Calculated properties

formula  space group  system  theory  remark  ionization energy [eV]  lab value
IrCoSi2(100) slab  P2_1  slab thickness = 4.6 Å  PBEsol  -  4.85  -
MgSnSSe(11-20) slab  R3m  slab thickness = 7.8 Å  PBE  -  4.61  -
In3GaAs2Sb2(010) slab  Cm  slab thickness = 11.0 Å  PBEsol  -  4.70  -
PbSi3C4(11-20) slab  P3m1  slab thickness = 8.1 Å  HSEsol  -  4.72  -
GaBAs2(11-20) slab  R3m  slab thickness = 14.9 Å  PBE  -  4.55  -
In3P2Sb  Imm2  (100) surface, 8.7 Å film  HSE06  -  5.38  -
indium phosphide(110) slab  -  slab thickness = 4.2 Å  PBE  -  5.40  ionisation energy 5.77 eV (single crystal, (110) face, 1x1 surface)
W2SSe2Te  Cm  sheet, 2 layers  LDA  doubtful  4.39  -
NaGdO2(001) slab  I4_1/amd  slab thickness = 5.3 Å  PBE  -  4.04  -
GePtS2Se2  P2/m  free-standing 2D crystal, 1 monolayer  PBEsol  -  5.97  -
SnGeS2  Pmc2_1  free-standing 2D crystal, 1 monolayer  rev-vdW-DF2  doubtful  5.19  -
thallium iodide  -  thin film exposing the (110) face, approximately 15 Å thick  LDA  -  5.51  -